When the (112) surface of TmYPd [Pnma] is calculated with DFT (r2SCAN), the workfunction is 3.4 eV.
When the (010) surface of Zr2W3Si4 [Pnma] is calculated with DFT (r2SCAN), the workfunction is 4.5 eV.
When Mn₄Fe₂Ga₃(107) [I4/mmm] is calculated with DFT (r2SCAN), the workfunction is 4.4 eV.
When the (100) surface of CuRhTe4 [P2/m] is calculated with r2SCAN+rVV10, the workfunction is 5.2 eV.
We ran DFT (r2SCAN) on Hf₃Ge₂(100) [P4/mbm] and found that its workfunction is 3.7 eV.
When CuAl2-type dichromium boride(211) (NSP calculation) is calculated with DFT (r2SCAN), the workfunction is 4.9 eV. As measured, Cr2B (Fddd) has a work function of 2.46 eV (extrapolated to 0 K from linear high-temperature dependence).
We ran DFT (r2SCAN) on the (20-21) surface of D019 MoRh3 [P63/mmc] and found that its workfunction is 4.9 eV.
When the (10-11) surface of Pr2CuGa3 [P6/mmm] is calculated with DFT (r2SCAN), the workfunction is 2.9 eV.
We ran DFT (r2SCAN) on Li₃Cu₈(11-3) [P-1] and found that its workfunction is 3.8 eV.
We ran DFT (r2SCAN) on YPtGe(210) [Pnma] and found that its workfunction is 3.8 eV.
We ran DFT (r2SCAN) on FeCo₄Ni₇(001) [P-1] and found that its workfunction is 5.0 eV.
We ran DFT (r2SCAN) on ZrTi₂Ge(001) [P4₂/n] and found that its workfunction is 3.8 eV.
We ran DFT (r2SCAN) on UMoC₂(012) [Pnma] and found that its workfunction is 2.8 eV.
We ran DFT (r2SCAN) on La₂Ir₂Si(31-1) [C2/c] and found that its workfunction is 3.1 eV.
We ran r2SCAN+rVV10 on Ti₃N₂(11-26) [R-3c] and found that its workfunction is 3.3 eV.
When Nb₅GaSn₂(111) [I4/mcm] is calculated with r2SCAN+rVV10, the workfunction is 4.2 eV.